Relaxed structures from a DFT study of Ge on Si's site at the Si core of the basal 90° Shockley partial in SiC (P63mc)

They can include metastable forms and reference structures, such as a clean host or a free molecule. Learned potentials proposed many of the starting structures, and made any amorphous part.

The defect in the dipole's cell (C448GeSi447, charge +1, net moment 1 μB), relaxed in r2SCAN:
896
Lattice="19.5527 -20.1928 -1.5565 17.7566 20.1928 1.5522 0 0 12.3107" pbc="T T T"
C 8.889 -5.503 -0.064
C 17.577 -17.965 -0.013
Si 19.371 -17.341 -0.008
C 19.454 -15.449 -0.01
Si 15.941 -14.792 -0.01
Si 21.244 -14.824 -0.012
C 15.97 -12.904 -0.011
C 21.283 -12.921 -0.014
Si 14.207 -12.271 -0.012
Si 19.512 -12.287 -0.012
Si 24.853 -12.312 -0.021
C 14.205 -10.399 -0.013
C 19.52 -10.396 -0.012
C 24.865 -10.4 -0.015
Si 12.429 -9.787 -0.015
Si 17.743 -9.765 -0.012
Si 23.084 -9.758 -0.013
Si 28.433 -9.766 -0.017
C 12.412 -7.915 -0.02
C 17.721 -7.872 -0.011
C 23.076 -7.846 -0.011
C 28.442 -7.835 -0.011
Si 8.883 -7.351 -0.036
Si 14.171 -7.281 -0.013
Si 19.489 -7.242 -0.01
Si 24.858 -7.203 -0.01
Si 30.235 -7.213 -0.018
C 14.13 -5.405 -0.01
C 19.437 -5.351 -0.009
C 24.831 -5.287 -0.005
C 30.261 -5.294 -0.022
Si 10.644 -4.886 -0.02
Si 5.408 -4.811 -0.022
Si 15.874 -4.748 -0.008
Si 21.201 -4.709 -0.01
Si 32.082 -4.695 -0.012
Si 26.621 -4.626 0.028
C 10.653 -3.055 -0.01
C 5.49 -2.925 -0.019
C 15.774 -2.857 -0.001
C 21.088 -2.812 -0.013
C 32.162 -2.786 -0.016
Si 13.988 -2.254 0.002
Si 3.789 -2.238 0.01
Si 19.265 -2.199 -0.007
Si 24.651 -2.125 0.01
Si 30.375 -2.121 -0.026
C 13.786 -0.366 0.026
C 19.058 -0.313 -0.004
C 36.005 -0.304 -0.004
C 26.573 -2.683 0.086
C 4.053 -0.346 0.071
Si 5.932 0.243 0.122
Si 11.991 0.229 0.07
Ge 27.174 0.529 0.363
Si 9.405 0.204 1.201
C 8.071 -3.027 1.361
Si 25.036 0.54 1.427
C 8.967 2.095 1.412
C 20.23 -17.98 1.533
C 22.119 -15.466 1.529
C 16.806 -15.431 1.528
Si 23.92 -14.852 1.521
Si 18.586 -14.807 1.527
C 13.325 -12.881 1.527
C 18.623 -12.912 1.526
C 23.953 -12.94 1.52
Si 16.857 -12.279 1.526
Si 22.178 -12.296 1.525
C 11.549 -10.408 1.525
C 16.86 -10.397 1.526
C 22.19 -10.395 1.526
C 27.539 -10.411 1.521
Si 9.772 -9.804 1.522
Si 15.085 -9.774 1.526
Si 20.408 -9.762 1.527
Si 25.76 -9.758 1.524
C 9.765 -7.941 1.51
C 15.063 -7.892 1.525
C 20.391 -7.862 1.528
C 25.762 -7.834 1.528
Si 11.529 -7.323 1.525
Si 16.824 -7.256 1.528
Si 22.167 -7.228 1.528
Si 27.549 -7.195 1.533
C 6.256 -5.455 1.515
C 11.509 -5.463 1.528
C 16.773 -5.37 1.53
C 22.12 -5.331 1.53
C 27.557 -5.272 1.545
Si 8.029 -4.875 1.456
Si 13.242 -4.786 1.528
Si 18.526 -4.727 1.53
Si 23.892 -4.681 1.531
Si 29.387 -4.669 1.532
C 2.887 -2.871 1.541
C 13.168 -2.895 1.54
C 18.414 -2.833 1.533
C 23.78 -2.783 1.532
C 29.461 -2.772 1.535
Si 6.372 -2.358 1.525
Si 11.396 -2.31 1.525
Si 16.61 -2.217 1.54
Si 21.939 -2.178 1.53
Si 33.117 -2.178 1.529
C 21.699 -0.293 1.527
C 33.355 -0.283 1.507
Si 19.893 0.329 1.537
Si 35.163 0.338 1.528
Si 29.939 0.397 1.537
C 14.383 2.178 1.549
C 19.727 2.221 1.54
Si 5.182 2.796 1.544
Si 10.752 2.757 1.514
Si 16.153 2.822 1.544
Si 21.467 2.869 1.538
Si 31.861 2.898 1.546
C 5.248 4.697 1.535
C 10.688 4.659 1.53
C 16.068 4.712 1.541
C 21.397 4.75 1.543
C 31.921 4.781 1.543
Si 7.056 5.306 1.507
Si 12.469 5.315 1.538
Si 17.837 5.356 1.541
Si 23.145 5.408 1.549
Si 28.427 5.466 1.548
C 7.077 7.228 1.526
C 12.444 7.225 1.539
C 17.798 7.251 1.542
C 23.119 7.284 1.545
C 28.426 7.327 1.542
Si 10.654 7.851 1.536
Si 16.012 7.869 1.542
Si 21.341 7.89 1.543
Si 26.65 7.921 1.547
C 10.658 9.77 1.54
C 16.007 9.764 1.543
C 21.329 9.766 1.541
C 26.643 9.779 1.537
Si 14.229 10.4 1.543
Si 19.557 10.397 1.542
Si 24.867 10.386 1.539
C 14.251 12.308 1.546
C 19.571 12.287 1.544
C 24.866 12.252 1.534
Si 16.04 12.928 1.546
Si 21.347 12.9 1.541
C 16.095 14.824 1.549
C 21.389 14.781 1.542
Si 17.892 15.449 1.549
Si 27.669 -2.118 1.615
C 11.155 -0.421 1.591
C 1.342 -0.317 1.551
C 16.394 -0.331 1.557
Si 3.152 0.303 1.567
Si 14.57 0.285 1.582
C 3.352 2.194 1.551
C 30.084 2.288 1.558
C 24.916 2.384 1.551
Si 26.664 3.012 1.602
C 26.663 4.858 1.575
C 18.003 17.346 1.555
Si 16.255 17.993 1.553
C 6.744 -0.522 1.758
C 28.189 -0.279 1.784
C 8.276 -0.526 2.47
Si 8.808 -2.357 2.905
Si 8.882 -7.338 3.044
C 8.878 -5.478 3.019
Si 10.618 -4.83 3.048
Si 24.682 -2.13 3.044
C 30.816 -0.251 3.027
C 24.405 -0.243 3.007
Si 7.942 2.718 2.971
C 7.954 4.641 3.025
C 17.574 -17.964 3.067
Si 19.368 -17.34 3.07
C 19.452 -15.448 3.067
Si 15.951 -14.779 3.067
Si 21.242 -14.822 3.066
C 15.976 -12.896 3.067
C 21.281 -12.921 3.064
Si 14.209 -12.274 3.068
Si 19.511 -12.287 3.066
Si 24.855 -12.314 3.057
C 14.207 -10.403 3.066
C 19.52 -10.396 3.066
C 24.866 -10.401 3.062
Si 12.432 -9.792 3.063
Si 17.742 -9.766 3.066
Si 23.084 -9.759 3.065
Si 28.433 -9.765 3.063
C 12.418 -7.925 3.058
C 17.72 -7.874 3.067
C 23.076 -7.847 3.067
C 28.442 -7.834 3.072
Si 14.173 -7.282 3.062
Si 19.489 -7.242 3.067
Si 24.858 -7.205 3.067
Si 30.235 -7.213 3.075
C 14.133 -5.405 3.063
C 19.435 -5.352 3.069
C 24.831 -5.293 3.068
C 30.263 -5.294 3.084
Si 5.409 -4.817 3.064
Si 15.874 -4.746 3.069
Si 21.199 -4.71 3.069
Si 32.089 -4.702 3.075
Si 26.621 -4.632 3.075
C 5.495 -2.94 3.072
C 10.575 -2.936 3.055
C 15.771 -2.853 3.076
C 21.083 -2.816 3.069
C 32.182 -2.803 3.081
C 26.571 -2.697 3.078
Si 3.784 -2.248 3.08
Si 13.979 -2.247 3.084
Si 19.263 -2.2 3.072
Si 30.413 -2.12 3.073
C 13.7 -0.366 3.138
C 3.971 -0.35 3.11
C 19.051 -0.315 3.071
C 35.999 -0.303 3.077
Si 5.765 0.24 3.146
Si 0.505 0.321 3.094
Si 17.247 0.312 3.084
Si 22.543 0.362 3.051
Si 32.568 0.365 3.06
C 6.067 2.131 3.067
C 11.663 2.12 3.085
C 17.072 2.204 3.08
C 22.355 2.248 3.079
C 32.71 2.257 3.079
C 27.528 2.373 3.144
Si 2.488 2.831 3.093
Si 13.453 2.782 3.088
Si 18.824 2.845 3.077
Si 24.068 2.935 3.102
Si 34.488 2.874 3.078
Si 29.28 3.002 3.092
C 13.377 4.681 3.079
C 18.742 4.73 3.079
C 24.031 4.803 3.098
C 29.299 4.851 3.082
Si 9.758 5.277 3.064
Si 15.157 5.335 3.081
Si 20.499 5.376 3.081
Si 31.071 5.44 3.082
Si 25.78 5.454 3.107
C 9.758 7.207 3.074
C 15.122 7.238 3.081
C 20.463 7.263 3.081
C 25.769 7.316 3.09
Si 7.978 7.86 3.068
Si 13.333 7.859 3.08
Si 18.682 7.879 3.08
Si 23.992 7.908 3.084
Si 29.311 7.924 3.082
C 13.332 9.766 3.082
C 18.672 9.765 3.081
C 23.983 9.772 3.078
Si 11.553 10.415 3.08
Si 16.898 10.399 3.082
Si 22.21 10.393 3.08
C 11.569 12.34 3.084
C 16.918 12.297 3.084
C 22.216 12.272 3.079
Si 13.367 12.947 3.083
Si 18.7 12.918 3.083
Si 23.99 12.87 3.073
C 13.411 14.85 3.085
C 18.753 14.808 3.086
Si 20.539 15.428 3.084
Si 15.223 15.465 3.087
C 15.326 17.365 3.089
Si 18.911 17.979 3.095
Si 11.82 0.22 3.186
Si 27.875 0.568 3.46
Si 8.339 0.213 4.292
C 8.057 -3.006 4.495
Si 29.985 0.542 4.491
C 8.796 2.081 4.502
C 20.228 -17.978 4.608
Si 22.037 -17.359 4.611
C 22.118 -15.464 4.603
C 16.804 -15.434 4.606
Si 23.919 -14.85 4.596
Si 18.585 -14.808 4.607
C 13.322 -12.888 4.606
C 18.622 -12.913 4.605
C 23.953 -12.939 4.596
Si 16.857 -12.279 4.606
Si 22.178 -12.296 4.602
C 11.55 -10.408 4.602
C 16.859 -10.397 4.606
C 22.19 -10.395 4.603
C 27.538 -10.412 4.598
Si 9.773 -9.805 4.597
Si 15.084 -9.773 4.604
Si 20.409 -9.762 4.605
Si 25.76 -9.758 4.602
C 9.766 -7.943 4.583
C 15.062 -7.89 4.603
C 20.393 -7.86 4.606
C 25.761 -7.833 4.606
Si 11.528 -7.32 4.588
Si 16.824 -7.255 4.605
Si 22.169 -7.226 4.606
Si 27.544 -7.186 4.611
C 6.257 -5.461 4.596
C 11.507 -5.457 4.581
C 16.772 -5.371 4.608
C 22.125 -5.326 4.607
C 27.535 -5.249 4.624
Si 8.02 -4.867 4.555
Si 13.248 -4.797 4.602
Si 18.525 -4.727 4.608
Si 23.902 -4.675 4.606
Si 29.339 -4.614 4.608
C 2.89 -2.865 4.621
C 13.182 -2.917 4.612
C 18.412 -2.834 4.611
C 23.811 -2.768 4.598
C 29.336 -2.633 4.606
Si 11.415 -2.364 4.625
Si 6.376 -2.298 4.608
Si 16.611 -2.217 4.615
Si 21.949 -2.177 4.602
Si 33.13 -2.178 4.61
C 1.356 -0.317 4.643
C 16.407 -0.331 4.622
C 21.697 -0.295 4.582
C 33.361 -0.284 4.61
Si 14.595 0.287 4.639
Si 19.89 0.329 4.603
Si 35.162 0.338 4.619
Si 25.114 0.392 4.598
C 3.366 2.188 4.635
C 14.398 2.18 4.622
C 19.721 2.22 4.615
C 24.958 2.286 4.629
C 30.141 2.39 4.623
Si 10.683 2.684 4.598
Si 5.202 2.781 4.627
Si 16.161 2.825 4.619
Si 21.46 2.868 4.616
Si 31.895 2.941 4.619
C 10.655 4.619 4.609
C 5.255 4.686 4.615
C 16.072 4.714 4.618
C 21.393 4.752 4.619
C 26.662 4.835 4.646
C 31.94 4.81 4.619
Si 7.063 5.293 4.587
Si 12.452 5.295 4.615
Si 17.839 5.357 4.618
Si 23.138 5.42 4.625
Si 28.426 5.453 4.63
C 7.08 7.221 4.603
C 12.436 7.215 4.617
C 17.8 7.252 4.619
C 23.115 7.292 4.623
C 28.426 7.318 4.622
Si 10.652 7.852 4.613
Si 16.013 7.87 4.619
Si 21.338 7.893 4.62
Si 26.651 7.92 4.625
C 10.658 9.771 4.618
C 16.007 9.765 4.62
C 21.327 9.768 4.619
C 26.644 9.777 4.615
Si 14.23 10.402 4.62
Si 19.556 10.397 4.62
Si 24.868 10.388 4.616
C 14.251 12.31 4.622
C 19.571 12.287 4.621
C 24.867 12.257 4.611
Si 16.041 12.929 4.623
Si 21.346 12.899 4.619
C 16.095 14.824 4.625
C 21.388 14.78 4.621
Si 17.892 15.45 4.626
C 18.002 17.349 4.632
Si 16.253 17.993 4.63
Si 27.383 -2.075 4.669
C 6.593 -0.402 4.687
Si 3.179 0.298 4.668
Si 26.666 2.979 4.669
C 11.025 -0.534 4.835
C 26.887 -0.237 4.792
C 9.483 -0.554 5.512
Si 8.974 -2.386 5.969
C 17.576 -17.965 6.144
Si 19.371 -17.341 6.147
C 19.454 -15.449 6.145
Si 15.94 -14.792 6.144
Si 21.244 -14.824 6.144
C 15.97 -12.904 6.144
C 21.283 -12.922 6.142
Si 14.206 -12.272 6.143
Si 19.512 -12.288 6.143
Si 24.853 -12.312 6.135
C 14.204 -10.4 6.142
C 19.52 -10.396 6.143
C 24.865 -10.4 6.14
Si 12.429 -9.787 6.14
Si 17.742 -9.765 6.144
Si 23.083 -9.758 6.142
Si 28.433 -9.766 6.138
C 12.412 -7.915 6.135
C 17.72 -7.872 6.144
C 23.076 -7.846 6.145
C 28.442 -7.836 6.145
Si 8.883 -7.351 6.119
Si 14.171 -7.281 6.142
Si 19.489 -7.242 6.145
Si 24.857 -7.204 6.145
Si 30.235 -7.212 6.137
C 8.889 -5.503 6.091
C 14.13 -5.405 6.145
C 19.436 -5.351 6.146
C 30.261 -5.292 6.134
Si 10.644 -4.886 6.135
Si 5.408 -4.811 6.133
Si 15.874 -4.748 6.148
Si 21.2 -4.709 6.145
Si 32.082 -4.695 6.143
C 10.653 -3.055 6.145
C 5.49 -2.925 6.136
C 21.086 -2.812 6.142
C 32.163 -2.786 6.139
Si 19.264 -2.199 6.148
Si 30.378 -2.116 6.127
C 24.244 -0.262 6.104
C 30.65 -0.221 6.084
Si 22.489 0.354 6.131
Si 32.504 0.373 6.127
C 11.689 2.121 6.141
Si 7.953 2.722 6.09
C 7.957 4.644 6.125
Si 9.759 5.281 6.143
Si 7.978 7.86 6.145
C 24.829 -5.289 6.15
Si 26.618 -4.628 6.183
C 15.775 -2.857 6.155
C 26.565 -2.689 6.241
Si 13.988 -2.253 6.157
Si 3.789 -2.238 6.166
Si 24.644 -2.124 6.166
C 13.786 -0.366 6.181
C 4.053 -0.346 6.226
C 19.056 -0.313 6.151
C 36.005 -0.304 6.154
Si 11.991 0.229 6.225
Si 0.498 0.323 6.17
Si 17.239 0.311 6.164
C 6.098 2.14 6.183
C 17.068 2.204 6.161
C 22.347 2.247 6.151
C 32.699 2.257 6.156
C 27.514 2.355 6.22
Si 13.465 2.794 6.152
Si 18.823 2.842 6.157
Si 24.063 2.938 6.151
Si 34.484 2.87 6.159
Si 29.27 2.954 6.174
C 13.382 4.687 6.154
C 18.741 4.729 6.158
C 24.028 4.804 6.157
C 29.293 4.822 6.168
Si 15.16 5.338 6.155
Si 20.499 5.375 6.159
Si 25.781 5.448 6.177
Si 31.064 5.429 6.159
C 9.759 7.209 6.151
C 15.124 7.239 6.157
C 20.463 7.263 6.159
C 25.769 7.312 6.165
Si 13.334 7.858 6.155
Si 18.682 7.879 6.159
Si 23.993 7.907 6.161
Si 29.311 7.924 6.159
C 13.334 9.764 6.157
C 18.672 9.765 6.159
C 23.983 9.771 6.156
Si 11.556 10.41 6.158
Si 16.898 10.399 6.159
Si 22.21 10.392 6.157
C 11.575 12.329 6.162
C 16.918 12.298 6.161
C 22.217 12.271 6.157
Si 13.37 12.945 6.163
Si 18.699 12.919 6.161
Si 23.991 12.867 6.152
C 13.418 14.846 6.167
C 18.753 14.809 6.164
Si 20.539 15.43 6.163
Si 15.226 15.464 6.166
C 15.334 17.363 6.17
Si 18.912 17.979 6.175
Si 5.932 0.243 6.278
Si 27.177 0.543 6.511
Si 9.406 0.204 7.356
C 8.071 -3.027 7.517
Si 8.029 -4.876 7.611
Si 25.065 0.537 7.568
C 8.968 2.095 7.567
C 20.229 -17.98 7.689
C 22.119 -15.466 7.684
C 16.804 -15.432 7.683
Si 23.92 -14.852 7.676
Si 18.585 -14.807 7.682
C 13.325 -12.882 7.683
C 18.622 -12.912 7.682
C 23.953 -12.94 7.676
Si 16.857 -12.28 7.681
Si 22.178 -12.297 7.68
C 11.549 -10.408 7.68
C 16.86 -10.397 7.681
C 22.19 -10.395 7.681
C 27.539 -10.411 7.677
Si 9.772 -9.804 7.677
Si 15.085 -9.774 7.681
Si 20.408 -9.763 7.682
Si 25.76 -9.759 7.679
C 9.765 -7.941 7.665
C 15.063 -7.892 7.68
C 20.391 -7.862 7.684
C 25.762 -7.835 7.683
Si 11.529 -7.323 7.68
Si 16.824 -7.256 7.683
Si 22.166 -7.229 7.684
Si 27.549 -7.196 7.687
C 6.256 -5.455 7.67
C 11.509 -5.463 7.683
C 16.773 -5.371 7.686
C 22.118 -5.332 7.685
C 27.557 -5.274 7.698
Si 13.242 -4.786 7.684
Si 18.526 -4.727 7.686
Si 23.891 -4.682 7.686
Si 29.384 -4.665 7.686
C 2.887 -2.871 7.697
C 13.168 -2.896 7.696
C 18.414 -2.833 7.688
C 23.775 -2.785 7.687
C 29.453 -2.763 7.687
Si 6.372 -2.358 7.681
Si 11.396 -2.31 7.68
Si 16.61 -2.217 7.696
Si 21.936 -2.178 7.685
Si 33.115 -2.178 7.684
C 11.155 -0.421 7.746
C 1.342 -0.317 7.707
C 16.393 -0.331 7.713
C 21.691 -0.294 7.682
C 33.348 -0.282 7.666
Si 3.152 0.303 7.723
Si 14.57 0.285 7.737
Si 19.89 0.329 7.693
Si 35.16 0.338 7.685
Si 29.932 0.4 7.669
C 3.352 2.194 7.706
C 14.383 2.178 7.704
C 19.725 2.221 7.695
C 30.084 2.289 7.711
C 24.913 2.385 7.704
Si 5.182 2.796 7.699
Si 10.752 2.757 7.669
Si 16.153 2.822 7.7
Si 21.466 2.868 7.693
Si 31.86 2.899 7.698
Si 26.661 3 7.747
C 5.248 4.697 7.69
C 10.688 4.659 7.685
C 16.068 4.712 7.696
C 21.396 4.751 7.698
C 26.665 4.85 7.725
C 31.92 4.781 7.698
Si 7.056 5.306 7.663
Si 12.469 5.314 7.693
Si 17.837 5.356 7.696
Si 23.144 5.408 7.704
Si 28.426 5.463 7.702
C 7.077 7.228 7.681
C 12.444 7.225 7.695
C 17.798 7.251 7.697
C 23.118 7.284 7.7
C 28.426 7.324 7.697
Si 10.655 7.851 7.692
Si 16.012 7.869 7.697
Si 21.34 7.89 7.698
Si 26.651 7.921 7.701
C 10.658 9.77 7.696
C 16.007 9.764 7.698
C 21.328 9.766 7.697
C 26.644 9.779 7.692
Si 14.229 10.4 7.698
Si 19.557 10.397 7.698
Si 24.867 10.386 7.694
C 14.251 12.308 7.701
C 19.571 12.287 7.699
C 24.866 12.252 7.689
Si 16.041 12.928 7.701
Si 21.347 12.9 7.696
C 16.095 14.824 7.704
C 21.389 14.781 7.698
Si 17.892 15.449 7.704
C 18.003 17.346 7.711
Si 16.255 17.993 7.709
Si 27.659 -2.108 7.751
C 6.744 -0.522 7.913
C 28.164 -0.245 7.86
C 8.277 -0.526 8.626
Si 8.808 -2.357 9.06
C 24.396 -0.242 9.148
Si 7.942 2.718 9.126
C 17.571 -17.964 9.222
Si 19.367 -17.34 9.225
C 19.451 -15.448 9.222
Si 15.95 -14.78 9.222
Si 21.241 -14.823 9.221
C 15.976 -12.897 9.222
C 21.281 -12.921 9.219
Si 14.209 -12.273 9.223
Si 19.511 -12.288 9.221
Si 24.855 -12.314 9.212
C 14.207 -10.402 9.221
C 19.52 -10.396 9.222
C 24.866 -10.401 9.218
Si 12.432 -9.792 9.218
Si 17.742 -9.766 9.221
Si 23.084 -9.759 9.22
Si 28.433 -9.765 9.218
C 12.418 -7.925 9.214
C 17.72 -7.874 9.222
C 23.076 -7.847 9.222
C 28.442 -7.834 9.227
Si 8.882 -7.338 9.199
Si 14.173 -7.282 9.217
Si 19.488 -7.243 9.223
Si 24.857 -7.206 9.222
Si 30.235 -7.212 9.229
C 8.878 -5.478 9.174
C 14.133 -5.405 9.218
C 19.435 -5.352 9.225
C 24.831 -5.293 9.222
C 30.262 -5.293 9.238
Si 5.409 -4.817 9.219
Si 10.618 -4.83 9.203
Si 15.874 -4.746 9.225
Si 21.199 -4.71 9.224
Si 32.087 -4.701 9.229
Si 26.62 -4.634 9.224
C 5.495 -2.94 9.227
C 10.575 -2.936 9.21
C 15.771 -2.853 9.232
C 21.082 -2.816 9.225
C 32.177 -2.801 9.235
C 26.57 -2.701 9.221
Si 3.785 -2.248 9.236
Si 13.979 -2.247 9.239
Si 19.263 -2.2 9.228
Si 24.68 -2.128 9.195
Si 30.405 -2.125 9.227
C 19.05 -0.315 9.227
C 30.788 -0.251 9.18
C 35.997 -0.302 9.233
Si 0.504 0.322 9.25
Si 17.246 0.312 9.24
Si 22.542 0.362 9.2
Si 32.557 0.369 9.216
C 6.067 2.131 9.222
C 11.663 2.12 9.24
C 17.071 2.204 9.236
C 22.355 2.248 9.234
C 32.705 2.257 9.234
Si 2.487 2.83 9.248
Si 13.453 2.782 9.244
Si 18.824 2.845 9.233
Si 34.486 2.874 9.233
Si 29.279 3.003 9.243
C 7.954 4.641 9.18
C 13.377 4.681 9.235
C 18.741 4.73 9.235
C 29.299 4.85 9.237
Si 9.759 5.277 9.219
Si 15.157 5.335 9.236
Si 20.499 5.376 9.236
Si 31.071 5.44 9.236
C 9.758 7.207 9.229
C 15.122 7.238 9.236
C 20.463 7.263 9.236
C 25.769 7.316 9.243
Si 7.978 7.86 9.223
Si 13.333 7.859 9.236
Si 18.682 7.879 9.236
Si 23.992 7.908 9.239
Si 29.311 7.924 9.236
C 13.332 9.766 9.237
C 18.672 9.765 9.236
C 23.983 9.772 9.234
Si 11.553 10.415 9.235
Si 16.898 10.399 9.237
Si 22.21 10.393 9.235
C 11.569 12.341 9.239
C 16.918 12.297 9.239
C 22.216 12.272 9.235
Si 13.367 12.948 9.239
Si 18.7 12.918 9.239
Si 23.99 12.87 9.228
C 18.753 14.808 9.242
C 13.411 14.85 9.241
Si 20.539 15.428 9.239
Si 15.222 15.465 9.242
C 15.325 17.366 9.245
C 13.7 -0.366 9.294
C 3.971 -0.35 9.265
Si 5.766 0.24 9.301
Si 11.82 0.22 9.341
C 27.526 2.377 9.294
Si 24.068 2.935 9.253
C 24.031 4.803 9.253
Si 25.78 5.454 9.257
Si 18.911 17.979 9.25
Si 27.852 0.57 9.553
Si 8.339 0.213 10.448
C 9.765 -7.943 10.738
Si 11.528 -7.32 10.744
C 11.507 -5.457 10.736
Si 8.02 -4.867 10.71
C 8.057 -3.006 10.65
C 21.699 -0.294 10.736
Si 25.105 0.392 10.732
Si 29.98 0.543 10.659
C 8.796 2.081 10.657
Si 7.063 5.293 10.742
C 20.228 -17.978 10.763
Si 22.037 -17.359 10.766
C 22.118 -15.465 10.758
C 16.803 -15.434 10.762
Si 23.919 -14.85 10.751
Si 18.584 -14.808 10.762
C 13.324 -12.885 10.762
C 18.622 -12.913 10.761
C 23.953 -12.939 10.751
Si 16.857 -12.279 10.762
Si 22.178 -12.296 10.757
C 11.55 -10.408 10.758
C 16.859 -10.397 10.761
C 22.19 -10.395 10.759
C 27.538 -10.412 10.754
Si 9.773 -9.805 10.752
Si 15.084 -9.772 10.759
Si 20.409 -9.762 10.76
Si 25.76 -9.758 10.757
C 15.062 -7.89 10.758
C 20.393 -7.86 10.761
C 25.76 -7.833 10.762
Si 16.824 -7.255 10.761
Si 22.17 -7.225 10.761
Si 27.544 -7.186 10.766
C 6.257 -5.461 10.752
C 16.772 -5.37 10.763
C 22.126 -5.326 10.762
C 27.534 -5.248 10.777
Si 13.248 -4.797 10.758
Si 18.526 -4.727 10.764
Si 23.904 -4.674 10.76
Si 29.339 -4.617 10.763
C 2.89 -2.865 10.776
C 13.182 -2.917 10.767
C 18.412 -2.834 10.767
C 23.814 -2.767 10.753
C 29.335 -2.638 10.76
Si 11.415 -2.364 10.78
Si 6.376 -2.299 10.763
Si 16.611 -2.217 10.771
Si 21.95 -2.177 10.757
Si 33.126 -2.179 10.765
Si 27.385 -2.09 10.81
C 6.593 -0.403 10.843
C 1.357 -0.317 10.797
C 16.407 -0.331 10.778
C 33.352 -0.283 10.764
Si 3.179 0.298 10.822
Si 14.595 0.287 10.795
Si 19.89 0.329 10.758
Si 35.159 0.339 10.773
C 3.366 2.188 10.79
C 14.399 2.18 10.777
C 19.722 2.22 10.771
C 24.961 2.286 10.781
C 30.133 2.387 10.778
Si 10.683 2.684 10.753
Si 5.202 2.781 10.783
Si 16.161 2.825 10.775
Si 21.461 2.869 10.77
Si 31.893 2.939 10.775
Si 26.666 2.991 10.82
C 10.655 4.619 10.764
C 5.255 4.686 10.77
C 16.073 4.714 10.774
C 21.394 4.752 10.775
C 26.661 4.843 10.797
C 31.938 4.808 10.775
Si 12.452 5.294 10.77
Si 17.839 5.357 10.774
Si 23.139 5.42 10.78
Si 28.427 5.455 10.785
C 7.08 7.22 10.758
C 12.436 7.214 10.772
C 17.8 7.252 10.775
C 23.115 7.292 10.778
C 28.426 7.32 10.777
Si 10.652 7.852 10.769
Si 16.013 7.87 10.774
Si 21.338 7.892 10.776
Si 26.651 7.92 10.779
C 10.658 9.771 10.773
C 16.007 9.765 10.775
C 21.327 9.768 10.774
C 26.643 9.777 10.77
Si 14.23 10.402 10.775
Si 19.556 10.397 10.775
Si 24.868 10.388 10.771
C 14.251 12.311 10.777
C 19.571 12.287 10.777
C 24.867 12.257 10.766
Si 16.041 12.929 10.778
Si 21.346 12.899 10.775
C 16.095 14.825 10.78
C 21.388 14.779 10.776
Si 17.892 15.45 10.781
C 18.002 17.349 10.788
Si 16.252 17.993 10.786
C 26.874 -0.264 10.862
C 11.025 -0.534 10.99
C 9.483 -0.554 11.667
Si 8.974 -2.386 12.125
C 30.638 -0.224 12.246
Si 7.953 2.722 12.245
C 24.255 -0.259 12.257
Si 0.498 0.323 12.323
Si 17.24 0.311 12.32
Si 22.491 0.356 12.283
Si 32.503 0.373 12.287
C 6.098 2.14 12.338
C 11.689 2.121 12.296
C 17.069 2.204 12.316
C 22.349 2.247 12.306
C 32.696 2.256 12.312
Si 13.465 2.794 12.307
Si 18.824 2.842 12.313
Si 24.066 2.938 12.304
Si 34.483 2.87 12.315
Si 29.276 2.967 12.334
C 7.957 4.644 12.28
C 13.382 4.688 12.31
C 18.741 4.729 12.313
C 24.03 4.803 12.312
C 29.298 4.831 12.324
Si 9.759 5.281 12.299
Si 15.16 5.338 12.311
Si 20.499 5.375 12.314
Si 31.067 5.434 12.316
Si 25.782 5.45 12.333
C 9.759 7.209 12.306
C 15.124 7.239 12.312
C 20.463 7.262 12.314
C 25.769 7.314 12.321
Si 7.978 7.86 12.301
Si 13.334 7.858 12.31
Si 18.682 7.879 12.314
Si 23.993 7.907 12.316
Si 29.311 7.925 12.314
C 13.334 9.764 12.312
C 18.672 9.765 12.314
C 23.983 9.772 12.311
Si 11.556 10.41 12.313
Si 16.898 10.399 12.315
Si 22.21 10.392 12.313
C 11.575 12.329 12.317
C 16.918 12.298 12.317
C 22.217 12.271 12.312
Si 13.369 12.945 12.318
Si 18.7 12.919 12.316
Si 23.991 12.867 12.307
C 13.417 14.847 12.322
C 18.753 14.809 12.319
Si 20.539 15.43 12.318
Si 15.225 15.464 12.321
C 15.331 17.364 12.325
Si 18.912 17.98 12.33
C 27.518 2.416 12.374
